First-principles data

Formula & Theory & Remark & Distance to the closest Ru atom at the foot of the step [angstrom] & Bader atomic charge at the step foot [e] & Absolute Hirshfeld spin moment at the foot of the step [μ_B] \\
\hline
a single Ru adatom at an A step (with a square microfacet), with Zn in every third site of its edge, of Ru(0001) & PBEsol & the adatom is metastable, as it's lower once it enters or rearranges the surface; the added element's arrangement is assumed & 2.45 & -0.04 & 0.00 \\